| formula | case | theory | remark | stable charge across the gap of amorphous InGaZnO4 [e] |
|---|---|---|---|---|
| interstitial hydrogen near the interface between amorphous SiO2 and amorphous InGaZnO4 in model 2 | distance to interface 2 = 5.1 Å, in a-InGaZnO4, CN(O) = 1 at q = +1, CN(Ga) = 1 at q = -1 | DFT (r2SCAN) | one site in one model; shallow levels aren't counted | 1 |